Computed values

## alpha-quartz O₂Si [P3₂21, #154], silver atom occupying a silicon lattice site, charge +1, spin 1, about C1 symmetry, nucleus: O with 1 Si at 1.70 Å and 1 Ag at 2.23 Å, with the most spin
r2SCAN on HSE06 geometries results
remark: a lower, rearranged state exists; may be spin-contaminated
¹⁷O quadrupole coupling constant: -12.7 MHz
Voronoi spin population of the atom: 0.875 electrons

## freestanding (210)-oriented antipolar Pbca HfO₂ thin film with a thickness of 8 cation layers, H₂O adsorbed on both surfaces at 3 per 73 Å² each, indexed to lattice parameters 10.0, 5.2 and 5.0 Å
r2SCAN+rVV10 results
remark: not checked against measurements
mean cation–anion bond length in cation layer 1 (numbered from the surface, average of the two faces): 2.089 Å
mean cation–anion bond length in cation layer 2 (numbered from the surface, average of the two faces): 2.131 Å
mean cation–anion bond length in cation layer 3 (numbered from the surface, average of the two faces): 2.129 Å
mean cation–anion bond length in cation layer 4 (numbered from the surface, average of the two faces): 2.133 Å